Calculated properties

| crystal | symmetry | case | theory | remark | result | experiment |
|---|---|---|---|---|---|---|
| In2PBr | Pmn21 | - | PBE+D3(BJ) | - | electron effective mass m* 0.32 mₑ | - |
| AlN (aluminum nitride) | F-43m | Si dopant on a N site, 1 in 16 | LAK | - | total spin magnetic moment of the cell 1 Bohr magnetons; maximum site-projected spin moment 0.222 Bohr magnetons | - |
| GaYN<sub>2</sub> | P-4m2 | neutral Y interstitial, 32-atom cell, from the pure elements | MACE-MPA-0+D3(BJ) (machine-learned potential) | - | defect formation energy -0.99 eV | - |
| Nb4C3 | R-3m | - | GGA-PBEsol | - | calculated VBM–CBM gap 0.00 eV | - |
| Ga3Al3N5P | P3m1 | Pb substituting for Al (site 2 of 3), 1 in 9 | r²SCAN+rVV10 | doubtful: it includes the strain energy of another functional's geometry | substitution energy 5.11 eV | - |
| ordered W<sub>0.5</sub>Mo<sub>0.5</sub>Se<sub>0.5</sub>Te<sub>1.5</sub> | P3m1 | neutral vacant Te site (site 3 of 3), 24-atom cell | r²SCAN | - | calculated widest gap in the density of states around E<sub>F</sub> 0.295 eV; calculated energy separation between the highest filled and lowest empty states 0.278 eV | - |
| WTaN<sub>2</sub> | P-6m2 | (11-20) slab, 7.2 Å film | rev-vdW-DF2 | - | work function φ 4.83 eV | - |
| ordered NaTa<sub>0.5</sub>Nb<sub>0.5</sub>O<sub>3</sub> | R-3 | - | GGA-PBEsol | - | ΔH<sub>f</sub> -2.64 eV/atom | - |
| wurtzite GaN | P63mc | (10-10) surface, 11.2 Å film | HSE06@PBE | - | VBM depth below vacuum 6.52 eV | GaN (P63mc): ionisation energy = 7.5 eV (p-type; sum of electron affinity and band gap) |
| Ge<sub>3</sub>C | P-6m2 | - | GGA-PBEsol | - | K<sub>0</sub> 90 GPa | - |
| In2VPO8 | Amm2 | - | DFT-LDA | doubtful: it includes the strain energy of another functional's geometry | ΔH<sub>f</sub> -2.31 eV/atom | - |
| ordered CdS<sub>0.2</sub>Se<sub>0.4</sub>Te<sub>0.4</sub> | R3m | - | Stillinger-Weber (force field) | - | elastic constant C<sub>44</sub> 24.80 GPa; Hill-averaged Poisson ratio 0.273; v<sub>L</sub> (polycrystal) 3.835 km/s; speed of sound (shear waves, polycrystal) 2.142 km/s; θ<sub>D</sub>^el 229.8 K | - |
| ZnBeSTe | Cm | (010) slab, 7.7 Å film | DFT-LDA | - | VBM depth below vacuum 5.92 eV | - |
| NiTiSi<sub>4</sub> | R-3m | (11-20) slab, 7.3 Å film | GGA-PBEsol | - | D(E) averaged from about 0.2 eV below to about 0.2 eV above E<sub>F</sub> 0.483 states/eV per atom | - |
| Si<sub>2</sub>CGe | R3m | under +0.5% of biaxial strain in the (0001) plane (on the ordered crystal's own axes) | GGA-PBE | - | lattice parameter a 3.476 angstrom; lattice parameter c 17.90 angstrom | - |
| Ti<sub>3</sub>NbSi<sub>2</sub>Ge<sub>2</sub> | Pmmm | - | SCAN | - | D(E) averaged from about 0.4 eV below to about 0.4 eV above E<sub>F</sub> 0.524 states/eV per atom | - |
| ordered GaP<sub>0.5</sub>As<sub>0.5</sub> | C2/m | (100) slab, 13.1 Å film | GGA-PBE | - | mean nearest-neighbour (NN) spacing 2.395 angstrom; film thickness t from the outermost nuclear positions 11.68 angstrom; closest atom–atom distance 2.238 angstrom | - |
| Cu<sub>3</sub>InO<sub>2</sub> | R-3m | (0001) slab, 13.1 Å film | GGA-PBE | - | surface formation energy 0.06 J m-2 | - |
| ordered AlP<sub>0.4</sub>As<sub>0.6</sub> | I-4m2 | - | HSE | - | calculated E<sub>g</sub>^dir 2.294 eV | - |
| Nb3TiO8 | Cmmm | (010) surface, 10.4 Å film | GGA-PBE | - | work function φ 4.05 eV | - |
| TiNbSi2 | Immm | - | GGA-PBE | without LO-TO splitting | highest Γ-point phonon frequency 380 1/cm | - |
| MnW | Cmm2 | (010) slab, 4.2 Å film | GGA-PBEsol | - | surface formation energy 3.18 J m-2 | - |
| HfTi2N3 | I4/mmm | (110) surface, 8.7 Å film | MACE-MPA-0 (machine-learned potential) | - | surface formation energy 1.31 J m-2 | - |
| cubic cadmium telluride | F-43m | neutral vacant Te site, 32-atom cell | DFT-LDA | - | calculated widest gap in the density of states around E<sub>F</sub> 1.013 eV; calculated energy separation between the highest filled and lowest empty states 1.013 eV | undoped CdTe (zinc blende, F-43m): band gap = 1.5 eV |
| ordered InAs<sub>0.5</sub>Sb<sub>0.5</sub> | P3m1 | - | PET-OMAD-S (machine-learned potential) | - | cell volume per atom 31.4 Å3/atom | - |
| bcc indium | - | (111) slab, 8.8 Å film | WC | doubtful: it includes the strain energy of another functional's geometry | surface formation energy 0.48 J m-2 | In (phase not stated): mean surface energy = 0.674 J/m² (high temperature, printed temperature unit doubtful) |
| ordered CuIn<sub>0.5</sub>Ga<sub>0.5</sub>O<sub>2</sub> | P-3m1 | - | GGA-PBEsol | - | lattice parameter a 3.137 angstrom; lattice parameter c 11.54 angstrom; density 6.340 g/cm^3; mean nearest-neighbour (NN) spacing 1.899 angstrom; average nearest-neighbor distance around Ga (CN = 6) 2.047 angstrom | - |
| MnNa<sub>2</sub>K<sub>4</sub>Cl<sub>8</sub> | I4/mmm | - | HSE | - | maximum site-projected spin moment 4.482 Bohr magnetons | - |
| FeCoPtNi | P4/mmm | neutral Co vacancy, 32-atom cell, from the pure elements | PET-OMat-S (machine-learned potential) | - | defect formation energy 1.80 eV | - |
| TiRhCoAl | P4mm | (110) surface, 6.4 Å film | RPBE | - | calculated VBM–CBM gap 0.00 eV | - |
| TlF (thallium fluoride) | - | 2D form | GGA-PBE | - | lattice parameter a 3.840 angstrom; mean nearest-neighbour (NN) spacing 2.482 angstrom; height difference Δz between the highest and lowest atoms 3.100 angstrom; average nearest-neighbor distance around F (CN = 5) 2.724 angstrom | - |
| SrLa2S2Se2 | Cc | - | SevenNet-0 (machine-learned potential) | - | K<sub>0</sub> 55 GPa | - |